{"formula": "rhombohedral GaMg3Rh4", "sg": "R-3m", "xc": "r²SCAN", "real part of the dielectric constant at a wavelength of 633 nm": -3.6, "ε_2 at 633 nm": 13}
{"formula": "tetragonal Ge4LaNi9", "sg": "I4/mcm", "xc": "r²SCAN", "calculated band-gap energy [eV]": 0.00}